First-principles data

When the dipolar dissociation (DD) channel e⁻ + SiF2ClI → F⁻ + [SiFClI]⁺ + e⁻ (gas phase) is calculated with PBE0-D3(BJ)//ωB97X-D3(BJ) (remark: not checked against measurements), the thermochemical onset at 0 K is 11.02 eV.
We ran PBE0-D3(BJ)//ωB97X-D3(BJ) on the gas-phase dissociative ionization e⁻ + SiH2(OiPr) → SiH(OiPr)⁺ + H + 2 e⁻ (remark: not checked against measurements) and found that its thermochemical onset at 0 K is 10.42 eV.
When the gas-phase dissociative electron attachment e⁻ + InCl2(NMe2) → InCl2⁻ + NMe2 is calculated with PBE0-D3(BJ)//ωB97X-D3(BJ) (remark: not checked against measurements), the thermochemical onset at 0 K is -1.01 eV.
We ran B2GP-PLYP-D3(BJ)//ωB97X-D3(BJ) on the gas-phase dissociative electron attachment e⁻ + BHI2 → BI2 + H⁻ (remark: not checked against measurements) and found that its thermochemical onset at 0 K is 3.72 eV.
We ran PBE0-D3(BJ)//ωB97X-D3(BJ) on the reaction RhBr2(g) + e⁻ → RhBr⁺(g) + Br(g) + 2e⁻ (remark: not checked against measurements; includes a large, rough spin-orbit shift) and found that its thermochemical onset at 0 K is 11.32 eV.
When the gas-phase dissociative electron attachment e⁻ + iBu → iPr⁻ + CH2 (parent molecule: isobutyl radical) is calculated with CCSD(T)//ωB97X-D3(BJ) (remark: not checked against measurements), the thermochemical onset at 0 K is 4.32 eV.
When dissociative electron attachment to gas-phase B(NH2) giving B⁻ + NH2 is calculated with CCSD(T)//ωB97X-D3(BJ) (remark: not checked against measurements), the thermochemical onset at 0 K is 5.25 eV.
When dissociative electron ionisation of an isolated GeBr2I2 molecule giving neutral GeBr2I, I⁺ and 2 outgoing electrons is calculated with B2GP-PLYP-D3(BJ)//ωB97X-D3(BJ) (remark: not checked against measurements), the thermochemical onset at 0 K is 12.67 eV.
When the reaction RuCl2Br2(g) + e⁻ → RuCl2Br⁺(g) + Br(g) + 2e⁻ is calculated with r2SCAN-D4//ωB97X-D3(BJ) (remark: not checked against measurements; a ground state's spin is unsure), the thermochemical onset at 0 K is 11.26 eV.
When the gas-phase dissociative electron attachment e⁻ + Mo(CO)5(OH2) → Mo(CO)4(OH2)⁻ + CO is calculated with ωB97M-V//ωB97X-D3(BJ) (remark: not checked against measurements), the thermochemical onset at 0 K is 0.33 eV.
When dissociative electron ionisation of an isolated SiOF(OH) molecule giving neutral SiF(OH), O⁺ and 2 outgoing electrons is calculated with PBE0-D3(BJ)//ωB97X-D3(BJ) (remark: not checked against measurements), the thermochemical onset at 0 K is 19.19 eV.
We ran r2SCAN-D4//ωB97X-D3(BJ) on the gas-phase dissociative ionization e⁻ + CHF2CHF → C2HF3⁺ + H + 2 e⁻ (parent molecule: 1,2,2-trifluoroethyl radical) (remark: not checked against measurements) and found that its thermochemical onset at 0 K is 11.61 eV.
When the gas-phase dissociative ionization e⁻ + CuCl(NCMe) → CuCl + MeCN⁺ + 2 e⁻ (NCMe: acetonitrile) is calculated with CCSD(T)//ωB97X-D3(BJ) (remark: not checked against measurements), the thermochemical onset at 0 K is 14.07 eV.
We ran ωB97M-V//ωB97X-D3(BJ) on the gas-phase ion-pair formation e⁻ + Mo(NtBu)2(OH)2 → Mo(NtBu)(OH)2⁻ + NtBu⁺ (rearranged) + e⁻ (remark: not checked against measurements) and found that its thermochemical onset at 0 K is 9.45 eV.
We ran B2GP-PLYP-D3(BJ)//ωB97X-D3(BJ) on the gas-phase dissociative ionization e⁻ + ZrF2Cl2 → ZrF2Cl + Cl⁺ + 2 e⁻ (remark: not checked against measurements) and found that its thermochemical onset at 0 K is 17.91 eV.
When the gas-phase dissociative ionization e⁻ + GaMe2F → GaMe2 + F⁺ + 2 e⁻ is calculated with PBE0-D3(BJ)//ωB97X-D3(BJ) (remark: not checked against measurements), the thermochemical onset at 0 K is 23.09 eV.
We ran r2SCAN-D4//ωB97X-D3(BJ) on the gas-phase dissociative ionization e⁻ + ZrCp(NMe2) → Zr(NMe2)⁺ (rearranged) + Cp + 2 e⁻ (remark: not checked against measurements) and found that its thermochemical onset at 0 K is 9.97 eV.
When the gas-phase dissociative electron attachment e⁻ + Ni(NMe2) → Ni + NMe2⁻ is calculated with ωB97M-V//ωB97X-D3(BJ) (remark: not checked against measurements; the double hybrid and the other functionals disagree), the thermochemical onset at 0 K is 1.78 eV.
When the gas-phase dissociative ionization e⁻ + PMe2(SMe) → PMe2⁺ + SMe + 2 e⁻ is calculated with PBE0-D3(BJ)//ωB97X-D3(BJ) (remark: not checked against measurements), the thermochemical onset at 0 K is 10.78 eV.
We ran r2SCAN-D4//ωB97X-D3(BJ) on the gas-phase ion-pair formation e⁻ + Htriaz → (CH3)2CHNHNNC(CH3)2⁺ + H⁻ + e⁻ (parent molecule: 1,3-diisopropyltriazene) (remark: not checked against measurements) and found that its thermochemical onset at 0 K is 8.45 eV.
We ran r2SCAN-D4//ωB97X-D3(BJ) on the reaction HfF2(NH2)(g) + e⁻ → HfF(NH2)⁺(g) + F(g) + 2e⁻ (remark: not checked against measurements) and found that its thermochemical onset at 0 K is 13.70 eV.
We ran CCSD(T)//ωB97X-D3(BJ) on the gas-phase dissociative electron attachment e⁻ + SeH(OiPr) → Se(OiPr) + H⁻ (remark: not checked against measurements) and found that its thermochemical onset at 0 K is 2.22 eV.
We ran PBE0-D3(BJ)//ωB97X-D3(BJ) on the gas-phase electron-impact dissociative ionization e + Co(NH2)2 → Co(NH2)⁺ + NH2 + 2e (remark: not checked against measurements) and found that its thermochemical onset at 0 K is 10.72 eV.
When the gas-phase dissociative ionization e⁻ + N2O → N2 + O⁺ + 2 e⁻ (parent molecule: nitrous oxide) is calculated with CCSD(T)//ωB97X-D3(BJ), the thermochemical onset at 0 K is 15.08 eV.